Computed values

Calculations on Mg2Ge2N3Cl3 (R3) with HSE06 hybrid DFT yield a calculated energy band gap of 3.10 eV.
Calculations on La2SSe2 (P-6m2) (ε_biax = -1.5% in the (10-10) plane) with GW (G0W0@PBE) yield a calculated energy band gap of 1.99 eV.
With DFT (PBEsol), we obtain for Rb2WF4Cl2 (P4/mmm) (at the lattice parameters of K2WF4Cl2) a calculated energy band gap of 0.00 eV.
With HSE06@PBE, we obtain for orthorhombic perovskite BaPbO3 (ε_biax = +2.4% in the (001) plane) (remark: doubtful: the step to a band edge, which was taken from another method's bands, may not hold here) a calculated energy band gap of 0.34 eV.